DFT results

crystal & symmetry & case & method & remark & result \\
\hline
A15 Ti$_3$Au & - & Zr replacing Au (Zr$_{\mathrm{Au}}$), x_Zr = 25% & DFT-LDA & - & N(E) within ~0.4 eV of E$_F$ 1.222 states/eV per atom \\
monoclinic WPt$_3$Ni & C2/c & - & EAM (force field) & doubtful: it relaxed to a cell whose proportions differ from the given one's by over 8% & volume per atom 14.6 Å3/atom \\